rhombohedral SrCaNiZn (space group R3m, #160), (11-20) slab, 4.2 Å thick by HISS → electronic DOS in a window of about ±0.2 eV centered on the Fermi energy 0.369 states/eV per atom